DFT (r2SCAN) run on SmNiB4 (Cmmm, no. 65) finished: mean atomic volume = 10 Å3/atom
r2SCAN+rVV10 run on Cs4Te3SeS2 (P1, no. 1) finished: shear modulus = 9 GPa, modulus of elasticity = 22 GPa
r2SCAN+rVV10 run on ZnCoS2 (R3m), temperature: 300 finished: four-phonon contribution to the total scattering rate of heat-carrying phonons at room temperature (BTE, r2SCAN) = 21.8 %, Λ50 at room temperature (phonon BTE, r2SCAN) = 408.1 nm
hybrid DFT (HSE06) run on Ca3YAlGeTe2O14 (C2/m, no. 12) finished: calculated E_gap = 3.6 eV